{"compound": "4H-SiC", "system": "As substitutional on Si next to a Mg substitutional on Si, 4H polytype, charge +1, Cs symmetry", "method": "HSE06 at r2SCAN's lattice", "average distance between the defect Mg atom and 4 neighboring C atoms [Å]": 2.104}